We ran r²SCAN+rVV10 on Rb2Ag2US4 (C2/m) and found that its sizes of spin moments (with spin-orbit coupling, U) is 1.79 μB and its net spin moment (with spin-orbit coupling) is 1.87 μB per formula unit.